First-principles data

Task: estimate the r²SCAN result for monoclinic Y₂Ag₂SeS₃ in Cm.
Answer: frequency of the strongest Raman-active phonon 73 cm-1, area percentage of the strongest Raman peak 12, absolute Raman scattering efficiency of the strongest line 190 ×10⁻⁹ per cm per sr, total Raman efficiency S_tot 1600 ×10⁻⁹ per cm per sr and directionally averaged high-frequency permittivity 7.17